First-principles data

We ran r²SCAN on the (112̄0) facet of AlAsGaN [P3m1, no. 156] (film 7.2 angstroms in thickness) and found that its E_surf is 0.13 J/m². When the (110) facet of full-Heusler GeLiPd₂ (film 4.2 angstroms in thickness) is calculated with GGA-PBEsol, the E_surf is 0.98 J/m². When the (001) facet of orthorhombic NaO₃Ta [Pnma, no. 62] (film 8.2 angstroms in thickness) is calculated with MACE-MPA-0 (machine-learned potential), the E_surf is 1.09 J/m². When the (110) facet of Co₂Fe₃Ni [P4/mmm, no. 123] (film 6.1 angstroms in thickness) is calculated with GGA-PBEsol (remark: doubtful: it includes the strain energy of another functional's geometry), the E_surf is 2.68 J/m². When the (100) facet of O₃SSc₄Se₂ [C2, no. 5] (film 8.8 angstroms in thickness) is calculated with r2SCAN+D3(BJ) (remark: doubtful: the cells may differ in a second way, such as a distortion that only some of them made, so their differences needn't come from the stated change), the E_surf is 0.47 J/m². When the (100) facet of HgLiTe [Pnma, no. 62] (film 15.7 angstroms in thickness) is calculated with GGA-PBE (remark: doubtful: the cells may differ in a second way, such as a distortion that only some of them made, so their differences needn't come from the stated change), the E_surf is 0.39 J/m². When the (010) facet of MnP-type GePd (film 5.3 angstroms in thickness) is calculated with r²SCAN, the E_surf is 1.16 J/m². We ran DFT-LDA on the (0001) facet of Hg₃Li [P6₃/mmc, no. 194] (film 4.7 angstroms in thickness) and found that its E_surf is 0.62 J/m². We ran SevenNet-0 (machine-learned potential) on the (001) facet of HfMoSi [Pnma, no. 62] (film 4.1 angstroms in thickness) and found that its E_surf is 2.33 J/m². When the (100) surface of TiMo [Cmmm] (4.7 Å film) is calculated with GGA-PBEsol, the E_surf is 2.70 J/m². We ran PET-OMat-S (machine-learned potential) on the (010) facet of O₆SbSn₂Tl [Amm2, no. 38] (film 5.8 angstroms in thickness) and found that its E_surf is 0.28 J/m². We ran PET-OMat-S (machine-learned potential) on the (100) facet of Ni₃Sn [Pmmn, no. 59] (film 8.4 angstroms in thickness) and found that its E_surf is 1.39 J/m². We ran GGA-PBEsol on the (010) facet of Cu₃In₂O₆Y [C2/m, no. 12] (film 10.1 angstroms in thickness) and found that its E_surf is 0.86 J/m². We ran PET-MAD-S 1.6 (machine-learned potential) on the (010) facet of ordered AlP₀.₇₅As₀.₂₅ [Cm, no. 8] (film 3.9 angstroms in thickness) and found that its E_surf is 0.75 J/m². We ran GGA-PBE on the (112̄0) facet of AlTi [P6̄m2, no. 187] (film 8.5 angstroms in thickness) (remark: doubtful: it includes the strain energy of another functional's geometry) and found that its E_surf is 1.51 J/m². Experimentally, Au (fcc, Fm-3m) has a mean surface energy of 1.4 J/m² (solid surface tension). We ran PBE+D3(BJ) on the (111) facet of Au [Fm3̄m, no. 225] (film 14.5 angstroms in thickness) (remark: doubtful: it includes the strain energy of another functional's geometry) and found that its E_surf is 1.40 J/m².